DFT results

Calculations on C7H5P in Pc, monoclinic with r²SCAN0 yield a calculated smallest direct gap of 5.026 eV.
Calculations on HfCuF6 (hafnium copper fluoride) in P-3, trigonal with optB88-vdW (remark: doubtful: it includes the strain energy of another functional's geometry) yield an energy relative to the R-3 order of 89.70 meV/atom.
With r²SCAN+D3(BJ), we obtain for C4H10Cl2N10Zn in C2/c (+2.4% biaxial strain in the (001) plane) (remark: doubtful) a hole mass (harmonic mean over directions) of 9.122 m_e.
With DFT-LDA, we obtain for LaPt3 in Pm-3m an energy of formation of -0.83 eV per atom.